At the DFT-HSE06 level, HfRu2P2 (#139) (remark: without LO-TO splitting) shows an ω_max(Γ) of 558 cm⁻¹.
According to rev-vdW-DF2, Mg2Al2S3Te2 (#164) has a volume of 24.1 A^3/atom.
According to WC, InAl3N4 (P3m1) (+2.4% biaxial strain in the (0001) plane, other dimensions held) has an elastic strain energy of 17.13 meV/atom and a mean biaxial stress (tension positive) of 9.186 GPa.
At the vdW-DF3-opt1 level, GeSbTe3 (#160) (under uniaxial strain of -2.4% in the [1-100] direction) shows a volume of 29.4 A^3/atom.
According to DFT (LDA), HfRu2As2 (I4/mmm) has a lowest zone-center optical phonon frequency (negative if imaginary) of 48.83 cm⁻¹.
At the DFT-HSE06 level, ScIn2N3 (#71) shows a computed direct band gap of 2.379 eV and a directionally averaged hole effective mass (harmonic mean) of 0.438 m0.
At the DFT-PBEsol level, Pt2B (P63/mmc) (+3.38% shear strain between [0001] and [11-20]) shows a mean density of states in a window of roughly ±0.2 eV centred on EF of 0.579 states/eV per atom, an elastic strain energy of -0.149 meV/atom and a τ_shear of -0.028 GPa.
According to PET-OMAD-S (machine-learned potential), Sr2PtTeO6 (#12) has a volume of 14.0 A^3/atom.
According to DFT-PBEsol, BaBi2ZrO6 (R-3) (at 4.5 GPa) (remark: without LO-TO splitting) has an ω_max(Γ) of 659 cm⁻¹.
At the DFT-PBEsol level, Sc3Ru2Ni (#123) shows an enthalpy of formation of -0.55 eV atom⁻¹.
According to PET-OMat-S (machine-learned potential), Zn2SiO4 (I-42m) has a G_VRH of 36.01 GPa, a VRH Young's modulus of 96.47 GPa, an elastic stiffness coefficient c11 of 132.9 GPa, an elastic stiffness coefficient c12 of 79.69 GPa, an elastic stiffness coefficient c13 of 88.09 GPa and an elastic stiffness coefficient c33 of 123.2 GPa.
According to DFT-PBEsol, BaCu4Sb2 (#65) has a volume of 20.3 A^3/atom.
At the DFT-r2SCAN level, Au2Cu3 (#139) (under 3 GPa) shows a unit cell dimension a of 3.055 angstrom, a c lattice constant of 14.64 angstrom, a crystallographic density Dx of 14.22 g/cm3 and a mean nearest-neighbour distance of 2.578 angstrom.
According to LAK, PtLiAgSb (#216) has a mean density of states in a window of roughly ±0.2 eV centred on EF of 0.289 states/eV per atom and a mean Fermi speed of 8.599 10⁵ m/s.
At the PET-MAD-S 1.6 (machine-learned potential) level, Ca2PbS3 (P-3m1) (remark: without LO-TO splitting) shows an ω_max(Γ) of 312 cm⁻¹.
At the DFT-r2SCAN level, Cd4S3Se (#139) (remark: without LO-TO splitting) shows an ω_max(Γ) of 250 cm⁻¹.
According to DFT-PBEsol, Ti2InN (C2/m) has a computed E_gap of 0.00 eV. As measured, Ti2InN (Cr2AlC type, P63/mmc) has a band gap of 0 eV (a metal, no gap).
According to mTASK, Na2AsH (#107) has a computed direct band gap of 3.904 eV.
At the DFT-r2SCAN level, Y4Pt3Pd (#123) shows a volume of 21.2 A^3/atom.
At the PET-OMat-S (machine-learned potential) level, TaRh2Al3 (P4/mmm) shows a maximum zone-centre vibrational frequency of the computational cell of 370.1 cm⁻¹.
At the DFT-PBEsol level, Rb2TiBr4I2 (#12) shows an enthalpy of formation of -1.52 eV atom⁻¹.
According to DFT-HSE06, hexagonal close-packed titanium (+2.4% equibiaxial strain in (10-10), other strain components zero) (remark: without LO-TO splitting) has an ω_max(Γ) of 177 cm⁻¹.
At the r2SCAN+rVV10 level, discandium trisulfide (Sc2S3) (#167) (biaxially strained by +0.8% in the (11-20) plane) shows an elastic strain energy of 1.135 meV/atom and a mean biaxial stress (tension positive) of 1.079 GPa.
According to DFT-PBEsol, Sc3Tl2InTe6 (#12) has a lowest zone-center optical phonon frequency (negative if imaginary) of 39.13 cm⁻¹.